First-principles data

compound	case	method	remark	result
interstitial O defect in the near-interface region of an amorphous Al2O3/monolayer MoS2 stack	interface 1, 2.1 Å into a-Al2O3, bonds to 1 Al + 1 O (q = +2) and to 2 Al + 1 H (q = -2)	r²SCAN+rVV10	one site in one model; one charge is only metastable; the glass itself may hold the carrier; its depth differs with its charge; the same calculation in HSE06 missed its lab check	transition level above valence band of monolayer MoS2 (+1/0) -0.45 eV
near-interface V_O, amorphous SiO2 on 1L MoS2	site in the amorphous SiO2 film, 5.1 Å off interface 1, CN = 2 (Si)	HSE06+D3(BJ)	one site in one model; one charge is only metastable; this method missed its lab check	transition level above valence band of monolayer MoS2 (+1/0) -0.54 eV; transition level below conduction band of monolayer MoS2 (+1/0) 2.66 eV; transition level above valence band of amorphous SiO2 (+1/0) 2.19 eV; transition level below conduction band of amorphous SiO2 (+1/0) 5.28 eV
interstitial O defect in the near-interface region of an amorphous HfO2/monolayer MoS2 stack	0.0 Å into the monolayer MoS2 from interface 2, bonded to 1 Hf + 1 S at charge 0, bonded to 1 Hf + 1 S at charge -2	r²SCAN+rVV10	one site in one model; includes a wider rearrangement of the stack; not converged with the cell's size; the same calculation in HSE06 missed its lab check	transition level above valence band of monolayer MoS2 (0/-2) 1.65 eV